Calculated properties

According to vdW-DF-C09, ScAu3Al2 in P4/mmm has a DOS near E_F (about ±0.2 eV) of 0.392 states/eV per atom.